SiO2 (P1, triclinic), biaxially strained by -1% in the (001) plane by PBEsol → E_strained − E_unstrained 1.134 meV per atom, average in-plane stress (tensile positive) -0.828 GPa
RuCo2NiSi8 (R3m, rhombohedral), biaxially strained by +1.5% in the (0001) plane by PET-OMat-S (machine-learned potential) → mean atomic volume 13.7 Å³/atom
LiInO2 (P4/mmm, tetragonal), initial symmetry P4mm by PBEsol → mean atomic volume 10.2 Å³/atom
KHgSb (P63/mmc, hexagonal) by revPBE → minimum optical phonon frequency ω_min at the Γ point (imaginary modes negative) 17.38 cm⁻¹
rhombohedral BiFeO3, biaxially strained by +1.5% in the (0001) plane by SevenNet-l3i5 (machine-learned potential) → E_strained − E_unstrained 4.769 meV per atom, average in-plane stress (tensile positive) 3.906 GPa
GaBP2 (P-4m2, tetragonal) by LDA (remark: without LO-TO splitting) → ω_max(Γ) 677 cm⁻¹
Ta2NbN3 (P-62m, hexagonal), biaxially strained by -1.5% in the (0001) plane by PBE → DOS within ~0.4 eV of EF 0.070 states/eV per atom, E_strained − E_unstrained 12.70 meV per atom, average in-plane stress (tensile positive) -12.24 GPa
CrTaTe4 (P2/m, monoclinic), moments aligned ferromagnetically by rev-vdW-DF2 → mean atomic volume 26.6 Å³/atom